Computed values

an isolated pair of neutral Cu and Cs atoms, lowest electronic state found | scalar-relativistic r2SCAN | energy of the second-lowest electron configuration found relative to the lowest at r = 1.3 Å 0.85 eV | energy of the second-lowest electron configuration found relative to the lowest at r = 1.4 Å 0.81 eV | energy of the second-lowest electron configuration found relative to the lowest at r = 1.5 Å 0.81 eV | energy of the second-lowest electron configuration found relative to the lowest at r = 1.6 Å 0.85 eV
two-atom system of uncharged W and Tl in free space, putative electronic ground state | scalar-relativistic r2SCAN | energy of the second-lowest electron configuration found relative to the lowest at r = 0.45 Å 0.21 eV | energy of the second-lowest electron configuration found relative to the lowest at r = 0.5 Å 0.45 eV | energy of the second-lowest electron configuration found relative to the lowest at r = 0.6 Å 0.52 eV | energy of the second-lowest electron configuration found relative to the lowest at r = 0.7 Å 0.35 eV | energy of the second-lowest electron configuration found relative to the lowest at r = 0.8 Å 0.37 eV | energy of the second-lowest electron configuration found relative to the lowest at r = 0.9 Å 0.23 eV
two-atom system of uncharged Ni and Rh in free space, putative electronic ground state | scalar-relativistic r2SCAN | energy of the second-lowest electron configuration found relative to the lowest at r = 1 Å 0.20 eV | energy of the second-lowest electron configuration found relative to the lowest at r = 1.1 Å 0.08 eV | energy of the second-lowest electron configuration found relative to the lowest at r = 1.2 Å 0.01 eV | energy of the second-lowest electron configuration found relative to the lowest at r = 1.3 Å 0.10 eV | energy of the second-lowest electron configuration found relative to the lowest at r = 1.4 Å 0.06 eV | energy of the second-lowest electron configuration found relative to the lowest at r = 1.5 Å 0.15 eV
two-atom system of uncharged Ne and Br in free space, putative electronic ground state | scalar-relativistic r2SCAN | energy of the second-lowest electron configuration found relative to the lowest at r = 0.25 Å 0.90 eV | energy of the second-lowest electron configuration found relative to the lowest at r = 2.2 Å 0.69 eV | energy of the second-lowest electron configuration found relative to the lowest at r = 2.4 Å 0.37 eV | energy of the second-lowest electron configuration found relative to the lowest at r = 2.6 Å 0.20 eV | energy of the second-lowest electron configuration found relative to the lowest at r = 2.8 Å 0.10 eV
an isolated pair of neutral B atoms, lowest electronic state found | scalar-relativistic r2SCAN | energy of the second-lowest electron configuration found relative to the lowest at r = 0.9 Å 0.58 eV | energy of the second-lowest electron configuration found relative to the lowest at r = 1 Å 0.06 eV | energy of the second-lowest electron configuration found relative to the lowest at r = 1.1 Å 0.74 eV
two-atom system of uncharged Ar and Tc in free space, putative electronic ground state | scalar-relativistic r2SCAN | energy of the second-lowest electron configuration found relative to the lowest at r = 2.6 Å 0.14 eV | energy of the second-lowest electron configuration found relative to the lowest at r = 2.8 Å 0.14 eV | energy of the second-lowest electron configuration found relative to the lowest at r = 3 Å 0.14 eV
two-atom system of uncharged He and Os in free space, putative electronic ground state | scalar-relativistic r2SCAN | energy of the second-lowest electron configuration found relative to the lowest at r = 0.1 Å 0.77 eV | energy of the second-lowest electron configuration found relative to the lowest at r = 0.125 Å 0.15 eV | energy of the second-lowest electron configuration found relative to the lowest at r = 0.15 Å 0.97 eV | energy of the second-lowest electron configuration found relative to the lowest at r = 0.2 Å 0.82 eV | energy of the second-lowest electron configuration found relative to the lowest at r = 0.25 Å 0.16 eV | energy of the second-lowest electron configuration found relative to the lowest at r = 0.3 Å 0.30 eV
two-atom system of uncharged Sr and Hf in free space, putative electronic ground state | scalar-relativistic r2SCAN | energy of the second-lowest electron configuration found relative to the lowest at r = 1.1 Å 0.84 eV | energy of the second-lowest electron configuration found relative to the lowest at r = 1.2 Å 0.02 eV | energy of the second-lowest electron configuration found relative to the lowest at r = 1.3 Å 0.48 eV | energy of the second-lowest electron configuration found relative to the lowest at r = 1.4 Å 0.78 eV | energy of the second-lowest electron configuration found relative to the lowest at r = 1.5 Å 0.76 eV | energy of the second-lowest electron configuration found relative to the lowest at r = 1.6 Å 0.66 eV